Simulation summary

La2NbO10RbTi2 (space group P4mm)
functional: r2SCAN
shear modulus: 25 GPa
Young's modulus: 70 GPa

Rh4Si2Zn (space group I4/mmm)
functional: r2SCAN
shear modulus: 90 GPa
Young's modulus: 237 GPa

GaAl2N3 (space group Cmc21)
functional: r2SCAN
shear modulus: 126 GPa
Young's modulus: 314 GPa

Cu2MgO8P2 (space group P-1)
functional: r²SCAN+U
shear modulus: 50 GPa
Young's modulus: 128 GPa

YBi2O4Br (space group P4/mmm)
functional: r²SCAN+rVV10
shear modulus: 45 GPa
Young's modulus: 114 GPa

ordered ZnSe0.5S0.5 (space group P-4m2)
functional: r²SCAN+rVV10
shear modulus: 32 GPa
Young's modulus: 85 GPa

O3Rh2 (space group Pbcn)
functional: r2SCAN
shear modulus: 124 GPa
Young's modulus: 320 GPa

Al2Ge3Y2 (space group C2/m)
functional: r2SCAN
shear modulus: 36 GPa
Young's modulus: 92 GPa

ordered CdTe0.25S0.75 (space group Pmn21)
functional: r²SCAN+rVV10
shear modulus: 15 GPa
Young's modulus: 41 GPa

YTaCo4B4 (space group P4/mmm)
functional: PBEsol
shear modulus: 148 GPa
Young's modulus: 356 GPa

LaRbS2 (space group R-3m)
functional: r2SCAN
shear modulus: 23 GPa
Young's modulus: 59 GPa

AlGaInSb3 (space group Imm2)
functional: r²SCAN+rVV10
shear modulus: 29 GPa
Young's modulus: 73 GPa